With r2SCAN+rVV10, we obtain for the reaction Ga* + 3 F* + 2 Si(CH3)3(OCH3)(g) → Ga vacancy + GaF(OCH3)2(g) + 2 SiF(CH3)3(g) at a top Ga atom (originally bonded to 5 F) on GaF3(01-12) at its fivefold site (2.01 nm² cell) (remark: this method missed its lab check on which materials etch) an energy of the overall reaction per atom removed of 4.13 eV.
Calculations on Y substituting for Al complexed with H in an interstitial position in sapphire (Al2O3) (charge -1, C3 symmetry, atom: the defect's H, with 1 Al and 1 Y as neighbours) with r²SCAN yield an Einstein wavenumber ν̃_E in the stiffest direction with the remaining atoms held fixed of 2455 1/cm, an Einstein wavenumber along the intermediate principal axis (all other atoms fixed) of 1163 1/cm and an Einstein-oscillator wavenumber ν̃_E for one atom vibrating along its axis of smallest force constant in an otherwise rigid lattice of 1162 1/cm.
With PBE0-D3(BJ)//ωB97X-D3(BJ), we obtain for vapor-phase CoH(CO)4 splitting into neutral CoH(CO)3 and CO fragments (remark: not checked against measurements) a bond dissociation energy D_0 of 1.54 eV.
With r2SCAN+rVV10, we obtain for wz-ZnO with a cation-site Mg concentration of 16.7% ((0001) film at 0% biaxial strain, one quasi-random Zn40Mg8O48 cell) an average volume per cation of 23.42 Å3, a ratio of lattice constants c/a of 1.603, an average internal parameter u of 0.3812 and an average in-plane normal stress, (σ1 + σ2)/2, tension positive of 0.0 GPa.
With HSE06 on r2SCAN+rVV10 geometries, we obtain for the (11-20)-oriented 180° domain wall in Zn0.500Mg0.500O with the wurtzite structure (the armchair inversion boundary, one random arrangement of 240 sites) (remark: not checked against measurements) an EDW of 147 mJ/m² and a mean domain-wall motion barrier (rigid planar wall, one step) of 122 mJ/m².
With r2SCAN+rVV10, we obtain for the reaction O-H* + SiMe3(NMe2) → O-SiMe3* + HNMe2 (first ligand exchange) on dried amorphous SiO2, with strained, exposed Si and 1.4 free OH per nm² (1.45 nm² cell) (remark: one patch of a glass that a learned potential made) a zero-point correction to ETS, with the separated reactants as the zero of energy of 0.04 eV and a ZPE(separated products) − ZPE(separated reactants) of 0.05 eV.
With rev-vdW-DF2, we obtain for the band of the rock of NH2 bonded to Si (3 modes per cell) at the reacting site before the step N-H* + HfCp(NMe2)3 → N-Hf(C5H5)(NMe2)2* + HNMe2 on (0001) face of beta-Si3N4 carrying 6.0 NH2 sites and 6.0 NH sites per nm² (1.5 nm² cell) (remark: such values missed their lab check in r2SCAN+rVV10) a harmonic vibrational frequency (intensity-weighted average) of 862 1/cm.
With ωB97X-D3(BJ), we obtain for gaseous ZrCl2(NEtMe)⁺ (singlet, rearranged, cation of: dichloro(ethylmethylamido)zirconium) a charge on the Zr atom from Hirshfeld population analysis (HPA) of 0.85 e and a partial charge per Cl atom (Hirshfeld) of -0.10 e.